With r2SCAN with semicore states, we obtain for a Zn atom (bonded to 4 O at 1.90 to 2.01 Å) (the higher in coupling of 2 such) in amorphous InGaZnO4 quenched at 270 K/ps (defect-free, quenched sample 5) (remark: such values missed their lab check; a learned potential made the glass) a quadrupole coupling C_Q of ⁶⁷Zn of 19.5 MHz.